r2SCAN+rVV10 predicts that perovskite-type BaTiO<sub>3</sub> ((001) film clamped to the lattice of LaNiO3, space group P4mm) (remark: not checked against measurements) has a share of O in the valence band edge of 1 and a share of Ti in the conduction band edge of 0.97.
r2SCAN+rVV10 gives (Nd, Al) co-substituted perovskite CaTiO<sub>3</sub> (1 Nd on Ca sites and 1 Al on Ti sites per 8 formula units) (one quasi-random cell, stress-free, space group P1) (remark: not checked against measurements; 4f levels left out) a share of O in the valence band edge of 0.95, a share of Ti in the conduction band edge of 0.94 and a share of O in the conduction band edge of 0.05.
r2SCAN+rVV10 predicts that (Na, F) co-substituted perovskite SrZrO<sub>3</sub> (1 Na on Sr sites and 1 F on O sites per 8 formula units) (lowest arrangement found, stress-free, space group Pm) (remark: not checked against measurements) has a share of O in the valence band edge of 0.95, a share of Zr in the conduction band edge of 0.85, a share of Sr in the conduction band edge of 0.08 and a share of O in the conduction band edge of 0.07.
r2SCAN+rVV10 gives anatase TiO<sub>2</sub> co-doped with 3 V and 1 Li on Ti sites per 16 formula units (lowest arrangement found, stress-free, space group P1) (remark: not checked against measurements) a share of O in the valence band edge of 0.98, a share of V in the conduction band edge of 0.51, a share of Ti in the conduction band edge of 0.34 and a share of O in the conduction band edge of 0.15.
r2SCAN+rVV10 gives the Ruddlesden-Popper phase Ba<sub>5</sub>Zr<sub>4</sub>O<sub>13</sub> (stress-free, space group Ccce) (remark: not checked against measurements; its symmetry isn't settled) a share of O in the valence band edge of 0.99, a share of Zr in the conduction band edge of 0.89 and a share of Ba in the conduction band edge of 0.07.
r2SCAN+rVV10 gives Ca-doped rock-salt BaO (4 Ca replacing Ba in 16 formula units) (one quasi-random cell, stress-free, space group P1) (remark: not checked against measurements) a share of O in the valence band edge of 0.87, a share of Ba in the valence band edge of 0.13, a share of Ba in the conduction band edge of 0.76, a share of Ca in the conduction band edge of 0.16 and a share of O in the conduction band edge of 0.08.
r2SCAN+rVV10 gives perovskite SrTiO3 with 4 Ba for Sr in 8 formula units (one quasi-random cell, (110) film clamped to the lattice of SrRuO3, space group Ama2) (remark: not checked against measurements; functionals give different space groups; for one orientation of the dopants) a share of O in the valence band edge of 0.99 and a share of Ti in the conduction band edge of 0.93.
r2SCAN+rVV10 predicts that the Ruddlesden-Popper phase Ca<sub>4</sub>Hf<sub>3</sub>O<sub>10</sub> ((001) film at +2% biaxial strain, space group P21/c) (remark: not checked against measurements; the Ruddlesden-Popper cell can't hold tilts that may lower it) has a share of O in the valence band edge of 0.94, a share of Hf in the conduction band edge of 0.76, a share of Ca in the conduction band edge of 0.17 and a share of O in the conduction band edge of 0.07.
r2SCAN+rVV10 predicts that rock-salt MgO with 1 Ti for Mg and 2 Li for Mg in 16 formula units (lowest arrangement found, stress-free, space group I4/mmm) (remark: not checked against measurements) has a share of O in the valence band edge of 0.98, a share of Ti in the conduction band edge of 0.86 and a share of O in the conduction band edge of 0.13.
r2SCAN+rVV10 gives rocksalt MgO with 2 substitutional Sc_Mg and 1 V_Mg per 16 f.u. (lowest arrangement found, stress-free, space group Fmm2) (remark: not checked against measurements) a share of O in the valence band edge of 0.97, a share of Sc in the conduction band edge of 0.82 and a share of O in the conduction band edge of 0.15.
r2SCAN+rVV10 predicts that a perovskite cell of 8 BaZrO<sub>3</sub> units with 6 of its zirconium atoms replaced by tin (one quasi-random cell, stress-free, space group P4/mmm) (remark: not checked against measurements) has a share of O in the valence band edge of 0.99, a share of Sn in the conduction band edge of 0.53, a share of O in the conduction band edge of 0.39 and a share of Zr in the conduction band edge of 0.08.